DFT results

1. trigonal ordered Cs<sub>0.5</sub>K<sub>0.5</sub>ZnAs [P-3m1, No. 164], neutral Cu<sub>i</sub> center, 24-atom supercell, elemental reference states: PBEsol (remark: doubtful) E<sub>form</sub> 1.65 eV
2. monoclinic Ge8 Mo2 Ru1 Ta1 [Pm, No. 6], neutral v<sub>Ge</sub> center (site 4 of 8), 24-atom supercell, elemental reference states: HSE06 (remark: doubtful: it includes the strain energy of another functional's geometry) E<sub>form</sub> 3.27 eV
3. hexagonal Al2 Fe3 Si1 [P6<sub>3</sub>/mmc, No. 194], neutral v<sub>Fe</sub> center, 36-atom supercell, elemental reference states: PBEsol E<sub>form</sub> 1.66 eV
4. tetragonal Ge2 Ti2 W1 [P4/mbm, No. 127], neutral N<sub>i</sub> center, 30-atom supercell, elemental reference states: PBEsol E<sub>form</sub> -0.98 eV